the (31-42) twin boundary in WC-type WC by DFT (r2SCAN) (remark: not checked against measurements) → W_sep (to plain, relaxed crystal faces) 4.67 J/m2, perfect-crystal cleavage energy for the planes of the boundary 8.48 J/m2